Calculated properties

| Formula | Space group | System | Theory | Result |
|---|---|---|---|---|
| VSiC2 | P-4m2 | - | DFT-PBE | N(EF) 0.585 states/eV per atom; average vF 2.815 10⁵ m/s; maximum site-projected spin moment 0.470 Bohr magnetons |
| PtNi3Ge4 | Pm | +4.5% biaxial strain in the (001) plane | DFT-PBE | N(EF) 0.306 states/eV per atom; energy difference ΔE with respect to the unstrained lattice 32.16 meV/atom; half-trace of the in-plane stress tensor (compression negative) 7.405 GPa |
| PtGe | F-43m | at 4 GPa | DFT (LDA) | N(EF) 0.409 states/eV per atom; average vF 9.734 10⁵ m/s; elastic stiffness c11 137.8 GPa; elastic stiffness c12 145.6 GPa; elastic stiffness c44 -9.89 GPa |
| PtRu2GaAl2 | Cmmm | at 2.5 GPa | DFT-r2SCAN | N(EF) 0.199 states/eV per atom |